1. BaHfS3 (R-3c): r2SCAN shifted to the HSE06 gap static index of refraction (electronic only) 2.70, optical permittivity ε_opt 7.31, index of refraction at 589 nm 3.20, birefringence in the long-wavelength limit 0.012, Δn at 589 nm 0.108, direct absorption onset at α = 1 μm⁻¹ 2.09 eV
2. Bi₄SeS₅ (C2/m, No. 12): r2SCAN shifted to the HSE06 gap with spin–orbit coupling static index of refraction (electronic only) 4.57, optical permittivity ε_opt 20.9, index of refraction at 589 nm 4.08, birefringence in the long-wavelength limit 0.963, Δn at 589 nm 0.399, direct absorption onset at α = 1 μm⁻¹ 0.48 eV
3. K₂TbTmTe₄ (P2/m, No. 10): r2SCAN+rVV10 shifted to the HSE06 gap static index of refraction (electronic only) 2.50, optical permittivity ε_opt 6.25, index of refraction at 589 nm 2.79, birefringence in the long-wavelength limit 0.173, Δn at 589 nm 0.312, direct absorption onset at α = 1 μm⁻¹ 2.89 eV
4. Y₂SiBr₂ (R3̄m, No. 166): r2SCAN+rVV10 shifted to the HSE06 gap static index of refraction (electronic only) 3.52, optical permittivity ε_opt 12.4, index of refraction at 589 nm 2.04, birefringence in the long-wavelength limit 1.197, Δn at 589 nm 1.468, direct absorption onset at α = 1 μm⁻¹ 0.88 eV